[r2SCAN+rVV10] (1 0 0) CrRh surface [Cmmm, #65], t_film = 5.7 Å: near-Fermi-level density of states (DOS, window half-width ≈ 0.2 eV) = 1.083 states/eV per atom
[PBEsol] RhAs (rhodium monoarsenide), (100) slab, ~11 Å thick, outermost As replaced by Sb: near-Fermi-level density of states (DOS, window half-width ≈ 0.2 eV) = 0.627 states/eV per atom
[LDA] Ag4Cu, (0001) slab, approximately 11 Å thick, {111} in cubic notation: near-Fermi-level density of states (DOS, window half-width ≈ 0.2 eV) = 0.280 states/eV per atom
[r2SCAN] Zr2CoGa3, (10-10) slab, ~9 Å thick, indexed on the ordered crystal's axes, outermost Ga replaced by Si: near-Fermi-level density of states (DOS, window half-width ≈ 0.2 eV) = 0.837 states/eV per atom
[r2SCAN+SOC] (1 1 0) La2PdGa surface [P4/mmm, #123], t_film = 7.7 Å (remark: doubtful): near-Fermi-level density of states (DOS, window half-width ≈ 0.2 eV) = 0.829 states/eV per atom
[HSE03] (0 1 0) Pt6Ge3Si surface [Amm2, #38], t_film = 7.0 Å: near-Fermi-level density of states (DOS, window half-width ≈ 0.2 eV) = 0.415 states/eV per atom
[optB88-vdW] (0 0 1) Pd2Cu2Sn surface [C2/m, #12], t_film = 13.6 Å: near-Fermi-level density of states (DOS, window half-width ≈ 0.2 eV) = 0.406 states/eV per atom
[r2SCAN] (0 0 1) Sc2SbSe surface [Pmmn, #59], t_film = 13.8 Å: near-Fermi-level density of states (DOS, window half-width ≈ 0.2 eV) = 0.496 states/eV per atom
[LDA] MoSi2, (001) film, about 8 Å thick, with As for the outermost Si: near-Fermi-level density of states (DOS, window half-width ≈ 0.2 eV) = 0.714 states/eV per atom
[vdW-DF-cx] (1 0 0) MnNi5 surface [Cmmm, #65], t_film = 7.0 Å: near-Fermi-level density of states (DOS, window half-width ≈ 0.2 eV) = 1.575 states/eV per atom, highest spin magnetic moment among all atomic sites = 3.878 Bohr magnetons
[r2SCAN] Zr2PdGa [P4/mmm], (110) surface, 10.7 Å film: near-Fermi-level density of states (DOS, window half-width ≈ 0.2 eV) = 0.748 states/eV per atom
[PBEsol] (1 1 0) V4W3Mn surface [P4/mmm, #123], t_film = 10.6 Å: near-Fermi-level density of states (DOS, window half-width ≈ 0.2 eV) = 0.832 states/eV per atom
[LDA] NiCu2Al3 [P4/mmm], (101) surface, 11.2 Å film: near-Fermi-level density of states (DOS, window half-width ≈ 0.2 eV) = 0.338 states/eV per atom
[PBEsol] LaRuSn, (001) slab, ~10 Å thick, indexed on the ordered crystal's axes, outermost La replaced by Ce: near-Fermi-level density of states (DOS, window half-width ≈ 0.2 eV) = 1.128 states/eV per atom
[r2SCAN+rVV10] TiCr3Te8 [R-3m], sheet, 1 layer: near-Fermi-level density of states (DOS, window half-width ≈ 0.2 eV) = 0.319 states/eV per atom, spin polarization P close to the Fermi level = 37.98 %, highest spin magnetic moment among all atomic sites = 3.090 Bohr magnetons
[r2SCAN] (1 1 0) Fe3GaAl2 surface [P4/mmm, #123], t_film = 8.1 Å: near-Fermi-level density of states (DOS, window half-width ≈ 0.2 eV) = 0.564 states/eV per atom, spin polarization P close to the Fermi level = -27.12 %, highest spin magnetic moment among all atomic sites = 2.625 Bohr magnetons
[HSE06] HfZrCoSi2 [I-4m2], (100) surface, 7.6 Å film: near-Fermi-level density of states (DOS, window half-width ≈ 0.2 eV) = 0.393 states/eV per atom, spin polarization P close to the Fermi level = 32.22 %, highest spin magnetic moment among all atomic sites = 1.796 Bohr magnetons
[PBEsol] FeCo5Pd2 [P3m1], (11-20) surface, 6.4 Å film: near-Fermi-level density of states (DOS, window half-width ≈ 0.2 eV) = 0.972 states/eV per atom, spin polarization P close to the Fermi level = -66.67 %, highest spin magnetic moment among all atomic sites = 3.019 Bohr magnetons
[PBEsol] (0001) Sr2PtSn6 surface [P-3m1, #164], t_film = 6.0 Å (remark: doubtful): near-Fermi-level density of states (DOS, window half-width ≈ 0.2 eV) = 0.649 states/eV per atom
[r2SCAN+SOC] LaRhPdGa2 [P4/nmm], (100) surface, 8.7 Å film: near-Fermi-level density of states (DOS, window half-width ≈ 0.2 eV) = 0.706 states/eV per atom
[PBEsol] IrGa2 [P-62m, #189]: near-Fermi-level density of states (DOS, window half-width ≈ 0.2 eV) = 0.309 states/eV per atom, GH = 56.21 GPa, Young's modulus (Voigt–Reuss–Hill average) = 152.4 GPa, elastic modulus C11 = 280.0 GPa, elastic modulus C12 = 167.7 GPa, elastic modulus C13 = 129.9 GPa
[r2SCAN] Ti4Pd4Zn [I4/mmm, #139]: near-Fermi-level density of states (DOS, window half-width ≈ 0.2 eV) = 0.832 states/eV per atom
[r2SCAN] (11-20) Ti3VC2Sb2 surface [P3m1, #156], t_film = 6.4 Å: near-Fermi-level density of states (DOS, window half-width ≈ 0.2 eV) = 0.549 states/eV per atom
[r2SCAN+SOC] (10-10) Mg3La3Pt2Pd surface [P-62m, #189], t_film = 19.8 Å: near-Fermi-level density of states (DOS, window half-width ≈ 0.2 eV) = 0.770 states/eV per atom